HSE06 predicts that a neutral Ag-on-Mg antisite defect in Ag2MgSiS4 (I-42m, tetragonal) (32-atom cell) has a calculated maximum bandgap in the neighbourhood of the Fermi energy of 2.340 eV and a calculated energy separation between the highest filled and lowest empty states of 0.000 eV. r2SCAN+D3(BJ) gives As replacing O in RuLaBa2O6 (R-3, rhombohedral) (1 in 18) (remark: not the ground state; doubtful: it includes the strain energy of another functional's geometry) a substitution energy of 5.43 eV. HSE06 gives a (110)-oriented IrCaB surface (C2/m, monoclinic) (10.9 Å film) a calculated VBM–CBM gap of 0.00 eV. PBEsol gives a (010)-oriented diiron carbide surface (Pbcm, orthorhombic) (4.9 Å film) a workfunction of 5.10 eV. PBEsol gives Ga replacing Sn (site 3 of 6) in Sn2CuAu (P1, triclinic) (1 in 12) a substitution energy of -0.01 eV. vdW-DF-cx gives a (110) film of GaNiSc2 (about 9 Å thick (on the ordered crystal's own axes)) a calculated VBM–CBM gap of 0.00 eV. MACE-MPA-0 (machine-learned potential) gives GaIn6Mg2 (Immm, orthorhombic) a formation energy from the elements of -0.03 eV/atom. LDA predicts that GaNiTlF6 (P312, trigonal) has a calculated energy separation between the highest filled and lowest empty states of 1.223 eV. HSE06 predicts that Se replacing P in ordered AlP0.25As0.25Sb0.5 (Amm2, orthorhombic) (1 in 4) (remark: doubtful) has a total magnetic moment per cell of 0.500 μ_B and a largest single-site spin moment (m_max) of 0.014 μ_B. r2SCAN gives a (110)-oriented Rh4VMg3 surface (P4/mmm, tetragonal) (4.3 Å film) an electronic DOS in a window of about ±0.2 eV centered on the Fermi energy of 0.656 states/eV per atom, a spin polarisation in the vicinity of the Fermi level of 11.87 % and a largest single-site spin moment (m_max) of 0.400 μ_B. PBEsol gives Ba substituting for La in MgLaYAl (F-43m) (1 in 8) an electronic DOS in a window of about ±0.4 eV centered on the Fermi energy of 0.720 states/eV per atom. vdW-DF3-opt1 gives the (110) surface of ScPt2In (Fm-3m) (9.2 Å film) (remark: doubtful: it includes the strain energy of another functional's geometry) a γ_surf of 1.29 J m-2. HSE06 gives Cu3SrO4 (Cmmm, orthorhombic) (remark: doubtful) a largest single-site spin moment (m_max) of 0.651 μ_B. SevenNet-0 (machine-learned potential) gives Ta4Nb4Pb (Imm2) a mean atomic volume of 18.8 Å³/atom. r2SCAN+rVV10 predicts that Se substituting for S (next to 3 Cd and 1 Mn) in Cd4MnS5 (I-4) (1 in 15) has a total magnetic moment per cell of 15 μ_B and a largest single-site spin moment (m_max) of 4.362 μ_B. DD-PBE0 gives a neutral F vacancy in Li2HfF6 (P-31m) (27-atom cell) a calculated maximum bandgap in the neighbourhood of the Fermi energy of 7.402 eV, a calculated energy separation between the highest filled and lowest empty states of 4.204 eV, a total magnetic moment per cell of 1 μ_B and a largest single-site spin moment (m_max) of 0.373 μ_B. r2SCAN predicts that the (11-20) surface of InAl3P2Sb2 (R3m) (8.4 Å film) has a γ_surf of 0.62 J m-2. optB88-vdW gives Zr replacing Al (6-fold site) in delta-Al3Pd2 (3.7% Zr) an electronic DOS in a window of about ±0.4 eV centered on the Fermi energy of 0.252 states/eV per atom. r2SCAN+rVV10 gives a (0001)-oriented GaCo2Ge2 surface (P-3m1, trigonal) (4.7 Å film) (remark: doubtful) a workfunction of 4.97 eV. r2SCAN+rVV10 gives the (001) surface of ZnMoO4 (P2/c) (4.9 Å film) a γ_surf of 0.78 J m-2. HSE06+D3(BJ) gives Bi replacing Se (site 1 of 4) in Sn3Ti2S6Se4 (P3m1, trigonal) (1 in 12) (remark: doubtful: it includes the strain energy of another functional's geometry) a substitution energy of 1.84 eV. r2SCAN gives Na replacing K in B1 potassium hydride (1 in 16) a calculated maximum bandgap in the neighbourhood of the Fermi energy of 3.612 eV and a calculated energy separation between the highest filled and lowest empty states of 3.612 eV. PBEsol+DMFT predicts that a (100)-oriented Ni2FeNb surface (I4/mmm, tetragonal) (5.4 Å film) has a highest long-lived on-site d-electron moment in the paramagnetic (PM) phase of 2.497 μ_B and a maximum short-time (τ = 0) d-shell moment of 2.715 μ_B. LDA predicts that a (11-20)-oriented CrNaSe2 surface (R3m, rhombohedral) (3.7 Å film) has a magnetic moment of 0.75 μ_B/atom.